First-principles data

According to HSE, a Hf atom (bonded to 6 O at 2.03 to 2.24 Å and 1 Si at 3.08 Å; 2.1 Å from the defect's centre; 1.0 Å into the monoclinic HfO2 from the interface) at an O vacancy (charge 0; 0.6 Å into the amorphous SiO2 from the interface) in a stack of monoclinic HfO$_{2}$(001)/amorphous SiO$_{2}$ stack (remark: one small model of the interface) has a ground-state Hf partial charge from intrinsic atomic orbitals of 1.51 e.
According to HSE, a Hf atom (bonded to 6 O at 2.01 to 2.21 Å; 4.0 Å from the defect's centre; 1.9 Å into the amorphous HfO2 from the SiO2/HfO2 interface nearest the channel's upper face) at an O vacancy (charge 0; 3.5 Å into the amorphous HfO2 from the SiO2/HfO2 interface nearest the channel's upper face) in a stack of film of HfO$_{2}$ on SiO$_{2}$-covered Si(110) (remark: one small model of the interface) has a ground-state Hf partial charge from intrinsic atomic orbitals of 1.61 e.
At the HSE level, a Hf atom (bonded to 6 O at 1.95 to 2.42 Å; 2.2 Å from the defect's centre; 5.0 Å into the amorphous HfO2 from the other interface) at an O vacancy (charge +2; 5.5 Å into the amorphous HfO2 from the interface) in a stack of amorphous HfO$_{2}$ on an amorphous In$_{3}$GaZn$_{2}$O$_{8}$ substrate (remark: one small model of the interface; includes a wider rearrangement of the stack; atoms move off their sites) shows a ground-state Hf partial charge from intrinsic atomic orbitals of 1.54 e.
According to HSE06 on HSE06+D3(BJ) geometries, a Hf atom (bonded to 5 O at 2.03 to 2.27 Å and 1 S at 2.48 Å; 2.0 Å from the defect's centre; 2.2 Å into the amorphous HfO2 from the interface) at an O vacancy (charge 0; 1.1 Å into the amorphous HfO2 from the interface) in a stack of HfO$_{2}$ (amorphous) on MoS$_{2}$ (monolayer) (remark: one small model of the interface; includes a wider rearrangement of the stack; atoms move off their sites) has a ground-state Hf partial charge from intrinsic atomic orbitals of 1.47 e.
According to HSE06 on HSE06+D3(BJ) geometries, a Hf atom (bonded to 7 O at 2.03 to 2.26 Å; 2.7 Å from the defect's centre; 4.8 Å into the amorphous HfO2 from the interface) at interstitial H (charge +1; 5.8 Å into the amorphous HfO2 from the interface) in a stack of HfO$_{2}$ (amorphous) on WS$_{2}$ (monolayer) (remark: one small model of the interface) has a ground-state Hf partial charge from intrinsic atomic orbitals of 1.55 e.
According to HSE, a Hf atom (bonded to 6 O at 2.01 to 2.28 Å; 2.1 Å from the defect's centre; 3.8 Å into the amorphous HfO2 from the interface) at an O vacancy (charge 0; 3.1 Å into the amorphous HfO2 from the interface) in a stack of amorphous HfO$_{2}$ on an amorphous InGaZn$_{4}$O$_{7}$ substrate (remark: one small model of the interface; includes a wider rearrangement of the stack) has a ground-state Hf partial charge from intrinsic atomic orbitals of 1.32 e.
According to HSE, a Hf atom (bonded to 7 O at 2.07 to 2.25 Å; 5.8 Å from the defect's centre; 3.7 Å into the orthorhombic Hf0.5Zr0.5O2 from the interface) at interstitial H (charge +1; 3.9 Å into the orthorhombic Hf0.5Zr0.5O2 from the interface) in a stack of orthorhombic Hf0.5Zr0.5O2(100) on amorphous SiO2 (remark: one small model of the interface; the alloy is an ordered stand-in) has a ground-state Hf partial charge from intrinsic atomic orbitals of 1.55 e.